Calculated properties

Calculations on Pb2Cl5F [I4mm] with MS2 (remark: doubtful: it includes the strain energy of another functional's geometry) yield a mixing energy relative to PbF3 and PbCl3 in the Fm-3m structure of -9.435 meV atom⁻¹. Calculations on Pb2ClF5 [I4mm] with HISS (remark: doubtful: it includes the strain energy of another functional's geometry) yield a mixing energy relative to PbF3 and PbCl3 in the Fm-3m structure of -2.123 meV atom⁻¹.